| Crystal | System | Functional | Remark | Result |
|---|---|---|---|---|
| hydrogenated a-SiCN containing 39 atom % H (Si₃₆N₂₂C₂₈H₅₄ supercell) | reaction Si-H + HBr → Si-Br + H2 of one molecule with one Si-H bond, at one 1.5 Å bond picked as typical, with the attacked Si bonded to 1 H, 1 N and 2 C, and the leaving H to 1 Si, at the transition state | r2SCAN+rVV10 | the glass is a bond-switching model | Bader effective charge of the Si being attacked 2.68 e; partial charge (Bader) on the leaving H -0.12 e; Bader charge on the Br atom of the molecule -0.77 e; net atomic charge of the transferred H from Bader analysis 0.08 e |
| organosilicate glass (SiCOH) with two methyl groups to three Si (modelled as Si27C18O45H54) | reaction Si-CH3 + H2 → Si-H + CH4 of one molecule with one Si-CH3 bond, at one 1.84 Å bond picked for a low transition state, with the attacked Si bonded to 3 O and 1 C, and the leaving C to 3 H and 1 Si at angles of 110°, 111° and 112° to the bond, with the molecule beside it, before it reacts | r2SCAN+rVV10 | the glass is a bond-switching model | Bader effective charge of the Si being attacked 3.15 e; partial charge (Bader) on the leaving C -0.77 e; atoms-in-molecules (AIM) net charge of the molecule's attacking hydrogen -0.01 e; net atomic charge of the transferred H from Bader analysis 0.01 e |